Computed values

Compound & Symmetry & Case & Theory & WF [eV] \\
\hline
Ta4Nb5 & I4/mmm & (100) surface, 14.7 Å film & HSE06 & 3.53 \\
Rh$_{5}$Y$_{4}$Sr & P4/mmm & (110) face, film 4.8 angstroms in thickness & PBEsol & 3.17 \\
In$_{4}$PdPt$_{2}$ & - & (10$\bar{1}$1) surface slab, film thickness ~7 Å, plane indexed on the ordered lattice & r2SCAN & 4.25 \\
LaPdSb2 & - & (100) film, about 9 Å thick, with As for the outermost Sb & optPBE-vdW & 3.84 \\
ZrNi5B2 & Immm & (100) surface, 5.1 Å film & HSE03 & 4.39 \\
In$_{3}$Mg$_{2}$Ca$_{3}$ & Immm & (010) face, film 9.8 angstroms in thickness & HSE06 & 3.21 \\
BiSnAu$_{2}$ & P$\bar{6}$m2 & (11$\bar{2}$0) face, film 8.9 angstroms in thickness & MS-PBEl & 4.29 \\
Ta$_{2}$N & P$\bar{3}$1m & (11$\bar{2}$0) face, film 5.3 angstroms in thickness & r2SCAN+SOC & 3.93 \\
NiLa$_{3}$Si$_{3}$ & Imm2 & (010) face, film 10.8 angstroms in thickness & HSE06 & 3.59 \\
IrTiSc & Pnma & (010) face, film 8.6 angstroms in thickness & r2SCAN+SOC & 3.85 \\
VHf$_{4}$N$_{4}$ & I4/m & (100) face, film 10.3 angstroms in thickness & HSE06 & 2.43 \\
Sn$_{2}$InAu & R3m & (11$\bar{2}$0) face, film 4.3 angstroms in thickness & LDA & 4.25 \\
BaCuBiAs & P4/nmm & (100) surface, 8.7 Å film & PBEsol & 3.66 \\
MoNb$_{4}$Ge$_{3}$ & I4/mcm & (101) face, film 9.0 angstroms in thickness & HSE06 & 4.10 \\
WRu3Si2 & P4/mmm & (110) surface, 8.1 Å film & PBEsol & 4.85 \\
Sn$_{2}$Zn$_{2}$CaBa & P$\bar{3}$m1 & (11$\bar{2}$0) face, film 9.3 angstroms in thickness & optPBE-vdW & 3.40 \\